First-principles data

Task: estimate the DFT-PBEsol result for a neutral vacant In site (6-fold site) in In7Ag4Au [Amm2] (24-atom supercell, elemental reference states).
Answer: defect formation enthalpy ΔHf 0.9 eV

Q: What does WC give for a neutral vacant C site in YC3O6H3 [R3m] (26-atom supercell, elemental reference states) (remark: doubtful: it includes the strain energy of another functional's geometry)?
A: The defect formation enthalpy ΔHf is 4.8 eV.

Task: estimate the rVV10 result for a neutral Zr vacancy (next to 6 S) in Zr2Sn3S5Se5 [P3m1] (45-atom cell, from the pure elements).
Answer: defect formation enthalpy ΔHf 7.7 eV

Task: estimate the DFT-PBEsol result for a neutral vacant Mg site (site 2 of 2) in Mg3GeSi4N8 [C2] (32-atom supercell, elemental reference states).
Answer: defect formation enthalpy ΔHf 2.1 eV